Calculated properties

We ran WC on the FeRh2Ge(100) surface (space group I4/mmm, No. 139) (7.9 Å film) (remark: doubtful: it includes the strain energy of another functional's geometry) and found that its surface energy σ is 2.2 J/m^2.
When the cryolite-type sodium hexafluoroscandate(001) surface (16.2 Å film) is calculated with DFT-PBEsol, the surface energy σ is 0.4 J/m^2.
We ran DFT-r2SCAN on the Ti2V2CN3(11-20) surface (space group R-3m, No. 166) (4.4 Å film) and found that its surface energy σ is 2.9 J/m^2.
When the InNiGe(110) surface (space group F-43m, No. 216) (10.4 Å film) is calculated with rVV10 (remark: doubtful: it includes the strain energy of another functional's geometry), the surface energy σ is 0.9 J/m^2.
We ran PET-OMat-S (machine-learned potential) on the In2AlN3(10-10) surface (space group P-3m1, No. 164) (8.2 Å film) and found that its surface energy σ is 1.6 J/m^2.
When the (11-20) surface of CaMg5P4 (space group P-3m1) (6.3 Å film) is calculated with DFT-r2SCAN, the surface energy σ is 1.0 J/m^2.
When the (10-10) surface of V2W (space group P-3m1) (11.0 Å film) is calculated with SevenNet-l3i5 (machine-learned potential), the surface energy σ is 3.0 J/m^2.
We ran DFT (LDA) on the CaLa2ZrO6(11-20) surface (space group R-3, No. 148) (11.9 Å film) (remark: doubtful: it includes the strain energy of another functional's geometry) and found that its surface energy σ is 1.1 J/m^2.
When the FePt2Au(11-20) surface (space group R-3m, No. 166) (5.5 Å film) is calculated with DFT-PBEsol, the surface energy σ is 2.0 J/m^2.
We ran PET-OMAD-S (machine-learned potential) on the Ta3C2(10-11) surface (space group R-3c, No. 167) (6.7 Å film) and found that its surface energy σ is 3.5 J/m^2.
When the (100) surface of TlHfS2Cl (space group P21/m) (16.0 Å film) is calculated with MS1 (remark: doubtful: it includes the strain energy of another functional's geometry), the surface energy σ is 0.1 J/m^2.
We ran DFT-r2SCAN on the ScZrN2(110) surface (space group P4/mmm, No. 123) (11.3 Å film) and found that its surface energy σ is 1.6 J/m^2.
We ran DFT-r2SCAN on the MgCd2ZnS4(11-20) surface (space group R3m, No. 160) (4.0 Å film) and found that its surface energy σ is 0.4 J/m^2.
We ran PET-OMat-S (machine-learned potential) on the Zr2N(101) surface (space group I41/amd, No. 141) (8.1 Å film) and found that its surface energy σ is 1.7 J/m^2.
We ran vdW-DF3-opt1 on the Sc6Sb5Te(010) surface (space group C2/m, No. 12) (18.5 Å film) (remark: doubtful: it includes the strain energy of another functional's geometry) and found that its surface energy σ is 1.3 J/m^2.
When the (110) surface of In2PBi (space group I-42d) (4.5 Å film) is calculated with r2SCAN+SOC, the surface energy σ is 0.4 J/m^2.
We ran DFT-PBEsol on the Y6PdBi2(10-10) surface (space group P-62m, No. 189) (14.5 Å film) and found that its surface energy σ is 1.0 J/m^2.
We ran HSE12s on the Co2Pt3(110) surface (space group I4/mmm, No. 139) (7.6 Å film) (remark: doubtful: it includes the strain energy of another functional's geometry) and found that its surface energy σ is 1.9 J/m^2.
We ran HSE12 on the (10-10) surface of Ca3Mg3In2Ga (space group P-62m) (6.9 Å film) (remark: doubtful: it includes the strain energy of another functional's geometry) and found that its surface energy σ is 0.9 J/m^2.
When the CsCl-type LaAg(110) surface (13.3 Å film) is calculated with MACE-MPA-0 (machine-learned potential), the surface energy σ is 0.7 J/m^2.
When the Sr8Ag(001) surface (space group I4/mmm, No. 139) (6.6 Å film) is calculated with DFT-PBEsol, the surface energy σ is 0.4 J/m^2.
When the Pd8Cu2In(100) surface (space group C2/m, No. 12) (6.6 Å film) is calculated with DFT-HSE06 (remark: doubtful: it includes the strain energy of another functional's geometry), the surface energy σ is 1.5 J/m^2.
We ran r2SCAN+rVV10 on the (001) surface of Rh5NiIn6 (space group P2/m) (13.7 Å film) and found that its surface energy σ is 1.4 J/m^2.
We ran DFT-PBEsol on the (001) surface of Ni8Al (space group I4/mmm) (7.0 Å film) and found that its surface energy σ is 2.6 J/m^2.
When the BaRhCu2(11-20) surface (space group R3m, No. 160) (4.3 Å film) is calculated with DFT-HSE06 (remark: doubtful: it includes the strain energy of another functional's geometry), the surface energy σ is 0.9 J/m^2.
We ran DFT-HSE06 on the ZrMo2B4(100) surface (space group Immm, No. 71) (7.8 Å film) (remark: doubtful: it includes the strain energy of another functional's geometry) and found that its surface energy σ is 3.3 J/m^2.
We ran SevenNet-0 (machine-learned potential) on the hexagonal vanadium diboride(10-11) surface (7.8 Å film) and found that its surface energy σ is 1.9 J/m^2.
When the B19 TiPd(100) surface (space group Pmma, No. 51) (9.1 Å film) is calculated with DFT-PBEsol, the surface energy σ is 2.0 J/m^2.
When the Cs2MgSnTe4(100) surface (space group I-42m, No. 121) (4.5 Å film) is calculated with PET-MAD-S 1.6+D3(BJ) (machine-learned potential), the surface energy σ is 0.3 J/m^2.
We ran DFT-r2SCAN on the (110) surface of BaMg (space group P4/mmm) (12.2 Å film) and found that its surface energy σ is 0.4 J/m^2.
We ran DFT-PBEsol on the MgNi5(100) surface (space group Cmmm, No. 65) (10.7 Å film) and found that its surface energy σ is 2.2 J/m^2.
We ran DFT-HSE06 on the Mn2AsSb(11-20) surface (space group P-6m2, No. 187) (5.6 Å film) (remark: doubtful: it includes the strain energy of another functional's geometry) and found that its surface energy σ is 0.9 J/m^2.